{"compound": "hydroxylated α-Al2O3(0001), with 15.3 bridging OH per nm²", "system": "C atom (in C5H5Mg; bonded to H, 2 C and Mg; one of 5 alike) of the adsorbed product of the step O-H* + MgCp2 → O-Mg(C5H5)* + CpH, coverage 0.73 per nm²", "method": "r2SCAN ΔSCF on r2SCAN+rVV10 geometries", "remark": "not checked against measurements; the product may have lower forms", "chemical shift of the C 1s binding energy against C with H, 2 C and Mg neighbours in magnesocene vapour [eV]": -1.81, "initial-state part of the C 1s shift (relative to C bonded to H, 2 C and Mg in gaseous MgCp2) [eV]": -1.05, "final-state (screening) part of the C 1s shift (relative to C bonded to H, 2 C and Mg in gaseous MgCp2) [eV]": -0.76}
{"compound": "nitrided SiO2 on the (0001) and (000-1) faces of 4H-SiC", "system": "C atom (bonded to 1 H at 1.11 Å and 3 Si at 1.90 to 1.97 Å; bonded to the added H; 3.8 Å into the 4H-SiC from the interface at the Si face (0001) of 4H-SiC) at interstitial H (charge +1; 4.5 Å into the 4H-SiC from the interface at the Si face (0001) of 4H-SiC) in a stack", "method": "PBEsol ΔSCF on HSE06 geometries", "remark": "atoms' shifts narrowly missed their lab check; one small model of the interface", "ΔBE(C 1s) vs. the interior average of defect-free 4H-SiC [eV]": 1.45, "initial-state contribution to the C 1s core-level shift relative to the mean line position inside defect-free 4H-SiC [eV]": 1.49, "core-hole screening component of the carbon 1s XPS shift from the mean peak position inside the 4H-SiC without the defect [eV]": -0.04}
{"compound": "adsorbate-free Ir(111)", "system": "C atom (in C14H17Ru; bonded to 3 C, and to Ir of the surface) of reacted Ru(EtCp)2 (split into C14H17Ru (on Ir) and H (on Ir)), coverage = 0.98/nm2", "method": "RPBE ΔSCF on r2SCAN+rVV10 geometries", "remark": "not checked against measurements; other products may be lower", "core-level C 1s binding-energy shift (relative to C bonded to 3 C and Ru in gaseous Ru(EtCp)2, after adding the adsorbate-free surface's work function) [eV]": -0.18}
{"compound": "SiO2(101) (α-cristobalite, single SiOH: 4.9 nm⁻²)", "system": "C atom (in C7H19HfN2O; bonded to 3 H and N; 3.9 Å above the adsorbate-free surface's top heavy atom) of the adsorbed product of the step O-Hf(NEtMe)3* + MeOH → O-Hf(NEtMe)2(OMe)* + HNEtMe (earlier: Hf(NEtMe)4 binds at O-H and loses NEtMe as HNEtMe), coverage = 0.61/nm2", "method": "HSE06 ΔSCF on r2SCAN+rVV10 geometries", "remark": "not checked against measurements; the product may have lower forms", "carbon 1s core-level shift (CLS) from the C site with 3 H and one N as nearest neighbours in an isolated Hf(NEtMe)4 molecule [eV]": -0.16}